Calculated properties

Calculations on nickel at the platinum position (Ni_Pt) (site 3 of 4) in Pt9Pd2Au (space group P4/mmm) (1 out of 36) with r2SCAN+rVV10 (remark: doubtful) yield a net spin magnetization integrated over the cell of 7.772 Bohr magnetons.
Calculations on the (100) surface of NbPt6Ni2 (space group C2/m) (11.0 Å thick film) with HSE12s yield a computed band-gap energy of 0.0 eV.
With GGA-PBEsol, we obtain for neutral antisite selenium on the tungsten sublattice (Se_W) (site 1 of 3) in W3MoSeTe7 (space group P3m1) (36-atom supercell, referenced to the pure elements) (remark: doubtful: it includes the strain energy of another functional's geometry) an energy of formation of 2.6 eV.
With GGA-PBEsol, we obtain for the neutral nitrogen vacancy (V_N) (site 5 of 5) in GaAl5N5P (space group Cm) (supercell size: 36 atoms) a computed electronic gap between occupied and empty levels of 0.000 eV.
With r2SCAN+D3(BJ), we obtain for LiH4AsCO3 (space group P21/c) a reciprocal of the direction-averaged inverse hole effective mass of 5.092 mₑ.
With SOGGA, we obtain for NaAl11N12 (space group P1) (near pair) (remark: doubtful: it includes the strain energy of another functional's geometry) a pair binding energy (negative = bound) of -0.072 eV.
Calculations on barium at the lanthanum position (Ba_La) in LaScB2O6 (space group R-3) (1 out of 4) with HISS yield a computed largest spacing between adjacent energy levels near the Fermi level of 7.169 eV, a computed electronic gap between occupied and empty levels of 0.000 eV, a net spin magnetization integrated over the cell of 1 Bohr magnetons and a largest on-site spin moment of 0.082 Bohr magnetons.
Calculations on Pd4Ni2Ge2Si (space group Amm2) with GGA-PBEsol yield a ΔHf of -0.6 eV per atom.
Calculations on the (110) surface of BeCu (space group Pm-3m) (9.4 Å thick film) with TM yield a mean density of states in a window of roughly ±0.2 eV centred on EF of 0.266 states/eV per atom.
Calculations on a 2D form of HfTiTe4 (space group P2/m) (3-layer-thick film) with optB88-vdW yield a mean density of states in a window of roughly ±0.2 eV centred on EF of 0.319 states/eV per atom.
With HSE06 hybrid DFT, we obtain for the (001) surface of Sr2PtI (space group P21/m) (9.0 Å thick film) a computed band-gap energy of 0.0 eV.
Calculations on Y6Ga2Al (space group P-62m) with GGA-PBEsol yield a min. optical phonon freq. at Γ (imag. as negative) of 67.02 1/cm.
With HSE06 hybrid DFT, we obtain for the (100) surface of BeZnSn2As4 (space group I-42m) (14.4 Å thick film) a computed smallest valence-to-conduction band gap at the same k-point of 0.330 eV.
Calculations on a neutral Sc vacancy in Sc2NiAg (space group P4/mmm) (32-atom cell, from the pure elements) with SevenNet-l3i5 (machine-learned potential) yield an energy of formation of 1.3 eV.
With r2SCAN+SOC, we obtain for Ca2MgAu (space group P4/mmm) a ΔHf of -0.5 eV per atom.
Calculations on RhZnSb (space group F-43m) with r2SCAN meta-GGA yield a cell volume per atom of 19 Å3/atom.
Calculations on chlorine at the oxygen position (Cl_O) in NiC4N2H8O4 (space group C2/m) (1 out of 8) with r2SCAN meta-GGA (remark: doubtful: it includes the strain energy of another functional's geometry) yield a ΔE_sub of 3.1 eV.
With SevenNet-0 (machine-learned potential), we obtain for Nb9Ni2Pt16 (space group C2/m) (dopant pair: middle) a pair binding energy (negative = bound) of -0.022 eV.
With GGA-PBEsol, we obtain for the (10-10) surface of CaPd2NiGa4 (space group R-3m) (4.8 Å thick film) a nearest-neighbor distance averaged over all atoms of 2.518 Å, a slab thickness between the outermost nuclei of 4.186 Å and a shortest interatomic contact of 2.354 Å.
With SevenNet-0 (machine-learned potential), we obtain for the neutral nickel vacancy (V_Ni) in NiAgIn4 (space group P4/mmm) (24-atom supercell, referenced to the pure elements) an energy of formation of 0.6 eV.
With HSE06 hybrid DFT, we obtain for the (11-20) surface of SnHgS2 (space group P-3m1) (9.1 Å thick film) a valence band maximum below the vacuum level of 5.5 eV.
Calculations on the (10-10) surface of CaAuAl (space group P-62m) (6.2 Å thick film) with r2SCAN meta-GGA yield a computed band-gap energy of 0.0 eV.
With HLE17, we obtain for the (100) surface of AuAsO3 (space group C2/m) (4.8 Å film) an electron affinity χ of 6.6 eV.
With SevenNet-l3i5 (machine-learned potential), we obtain for the (100) surface of Mg3ZnO4 (space group P4/nmm) (7.5 Å thick film) a γ_surf of 1.9 J m-2.